Computed values

We ran HSE06 on r2SCAN geometries on an O atom (bonded to 1 In, 1 Ga and 2 Zn at 1.89 to 2.36 Å) in amorphous phase of InGaZnO4 (270 K/ps quench) (defect-free, quenched sample 1) (remark: such values missed their lab check; a learned potential made the glass) and found that its ¹⁷O C_Q is -2.51 MHz. When one Kr atom in low-density amorphous SiO2 (at one cell's lowest site, centred 3.35 Å from the nearest atom of the undisturbed glass, closest contact Kr to O 3.38 Å) is calculated with rev-vdW-DF2 on r2SCAN+rVV10 geometries (remark: not checked against measurements; the glass is a bond-switching model), the E(host + dissolved gas) − E(host) − E(free gas) is -0.25 eV. We ran PBEsol ΔSCF on r2SCAN geometries on an O atom (bonded to 3 Al at 1.83 to 1.91 Å and 1 Mo at 2.23 Å; 2.2 Å into the amorphous Al2O3 from the electrode's outer plane) in a stack of amorphous Al2O3 between Mo(110) electrodes (remark: atoms' shifts narrowly missed their lab check; one small model of the interface; the stack has a lower, rebuilt form; the shift's zero is unsure by a few tenths of an eV) and found that its O 1s core-level shift with respect to the mean binding energy in a-Al2O3 3–5.5 Å from the metal is -0.05 eV, its initial-state contribution to the O 1s core-level shift relative to the mean line in the amorphous Al2O3 at 3 to 5.5 Å from the metal is 0.48 eV and its final-state contribution to the O 1s core-level shift relative to the mean line in amorphous Al2O3 3 to 5.5 Å from the metal is -0.53 eV. We ran LAK on r2SCAN geometries on a Zn atom (bonded to 4 O at 1.89 to 2.13 Å) in amorphous indium gallium zinc oxide with an atomic ratio of In:Ga:Zn = 4:1:1 (defect-free, quenched sample 3) (remark: such values missed their lab check; a learned potential made the glass) and found that its nuclear quadrupole coupling constant C_Q of ⁶⁷Zn is 23.3 MHz. We ran r²SCAN on O on C's site next to a vacancy of C in 4H-SiC (P63mc) (4H polytype, charge +2, on the C site with 4 Si at 1.89 Å and the C site with 4 Si at 1.88 to 1.90 Å) (remark: such values missed their lab check) and found that its initial-state C 1s core-level shift ΔEB with respect to the perfect crystal for the atom at 4.7 Å from the defect centre is 0.86 eV. We ran rev-vdW-DF2 on CH2NH adsorbed on Si-terminated NbSi2(10-12) (remark: this method missed its lab check) and found that its binding energy to the surface (negative if bound) is -1.92 eV and its E_form (ref. CH4(g), NH3(g), H2(g)) is 0.49 eV. When AlCl3/bixbyite-In2O3(111) (clean surface) (coverage 0.56 per nm², intact) is calculated with r2SCAN+rVV10 (remark: not checked against measurements; counts from the monomer, though the vapour can be largely dimers), the ΔE_ads (negative means binding) is -3.35 eV. When an Ta-terminated rock-salt TaN(111) barrier layer of 15 atomic planes between fcc Ir(111) leads (listed from the bottom up, matched at 4:3:4 surface cells, strained by up to 0.7%, each crystal's close-packed rows turned from the last one's by 30° then 30°, the two leads aligned) is calculated with r²SCAN (remark: an idealized interface; a lower structure may exist), the Q_Bader/A of the lower Ir is -7.6 e/nm², the net Bader charge per unit area of the TaN is 15.2 e/nm² and the σ_Bader(Ir, top) is -7.6 e/nm². We ran r2SCAN-D4//PBE0-D3(BJ) on the gas-phase reaction CH2C(NH2)NH2 → CH2C(NH)NH2 + H and found that its reaction enthalpy at 298 K is 338.0 kJ mol⁻¹. We ran r2SCAN ΔSCF on r2SCAN+rVV10 geometries on a Cl atom (in Cl2HSi; bonded to Si; accepting an H bond from O; one of 2 alike) of the adsorbed product of the step O-H* + SiHCl3 → O-SiHCl2* + HCl on hydroxylated α-Al2O3(0001) surface with 15.3 bridging OH groups per nm² (coverage 0.73 per nm²) (remark: its lab check passed, but had no case like this; the product may have lower forms) and found that its Cl 2p3/2 XPS binding energy referred to the vacuum level of the surface before adsorption and calibrated to a single measured peak is 204.10 eV. When wurtzite GaN with Y on 33.3% of the cation sites ((0001) film at -2% biaxial strain, one quasi-random Ga32Y16N48 cell) is calculated with r2SCAN+rVV10 (remark: not checked against measurements), the kt² is 5.6 %. When the reaction Ru(CH2CHCHCH2)(PhEt)* + O* → Ru(CH2CHCHCH)(PhEt)* + OH* on Ru(10-11) (PhEt: ethylbenzene) is calculated with rev-vdW-DF2 (remark: this method puts whole depositions too far uphill), the energy change of the surface reaction, each species adsorbed on its own is 0.53 eV. When the clean, flat bcc Mo(411) surface (primitive surface cell) is calculated with LAK + Boltzmann transport (remark: the same calculation in r2SCAN missed its lab check), the 1 − p, with p the Fuchs specularity parameter (0 for specular reflection) is 0.557, the one surface's contribution to (ρ − ρ0)d in a thick film, averaged over all current directions is 7.20 μΩ cm nm, the resistivity increase due to surface scattering times film thickness, per surface, for thick films carrying current along [01-1] is 8.42 μΩ cm nm, the resistivity increase due to surface scattering times film thickness, per surface, for thick films carrying current along [1-2-2] is 5.97 μΩ cm nm, the diffuse scattering fraction 1 - p before relaxation (0 for specular scattering) is 0.530 and the excess resistivity × film thickness per surface, thick-film limit, assuming completely diffuse surface scattering is 12.94 μΩ cm nm. When the reaction Si-Si + HCl → Si-Cl + H-Si of one molecule with one Si-Si bond in hydrogenated amorphous silicon-carbon alloy (a-SiC:H) with 42 at.% H (model composition Si40C44H60) (at one 2.4 Å bond picked as typical, with the attacked Si bonded to 1 H, 1 C and 2 Si, and the leaving Si to 3 C and 1 Si at angles of 89°, 111° and 119° to the bond, in the product) is calculated with r2SCAN+rVV10 (remark: the glass is a bond-switching model), the atoms-in-molecules (AIM) charge on the Si undergoing attack is 1.63 e, the partial charge (Bader) on the leaving Si is 2.74 e, the Bader charge of the chlorine from the molecule is -0.77 e and the AIM charge on the hydrogen atom being transferred is -0.68 e. When the reaction OH(surface) + HF(g) → F(surface) + H2O(g) on Si0.5Ge0.5(100), with OH on each dimer's Si and H on its Ge, on alternate sides of the row, after replacing 2.4 OH per nm² by F (1.23 nm² cell) is calculated with RPBE//r2SCAN+rVV10 (remark: r2SCAN+rVV10 missed its lab check on metals; one random arrangement of the alloy), the integral reaction energy at this coverage, averaged from zero coverage is -0.45 eV and the interval-averaged reaction energy (coverage from 1.6/nm² to the current coverage) is -0.46 eV. We ran r2SCAN-D4//PBE0-D3(BJ) on the gas-phase reaction ZrCl3(OEt) → ZrHCl3 + MeCHO (remark: not checked against measurements) and found that its reaction enthalpy at 298 K is 274.2 kJ mol⁻¹.